DFT results

When Ba2NBr in P-3m1, no. 164 is calculated with r²SCAN+rVV10, the net spin moment is 0.00 Bohr magnetons per atom.
We ran DFT (r2SCAN) on Au2Cu3O6 in C2, no. 5 and found that its net spin moment is 0.00 Bohr magnetons per atom.
We ran diffusion Monte Carlo on cohesion (with LDA's fixed nodes, against r²SCAN+rVV10) on Be2TeSe in I-42d, no. 122 and found that its DMC correction to the cohesive energy is -0.25 eV atom⁻¹.
We ran DFT (r2SCAN) on RhGd2As2 in P63/mmc, no. 194 and found that its crystallographic density Dx is 8.39 g/cm3, its energy of cohesion is 5.20 eV atom⁻¹ and its electronic density of states at the Fermi level N(EF) is 0.55 per eV per atom.
We ran r²SCAN+rVV10 on stannite-type HgCu2GeTe4 and found that its formation enthalpy is -0.12 eV atom⁻¹.
When 2H-strontium cobaltate is calculated with r²SCAN+U, the calculated bandgap energy is 1.31 eV.
We ran DFT (r2SCAN) on ThPb in P4/mmm and found that its net spin moment is 0.00 Bohr magnetons per atom.
When Mn5ZrSi8O24 in C222 is calculated with r²SCAN+U+rVV10 (remark: the magnetic order is undecided), the largest local moment is 4.34 μB, the Js is 0.00 T and the lowest energy among non-FM spin configurations, referenced to FM is -1 meV per magnetic atom.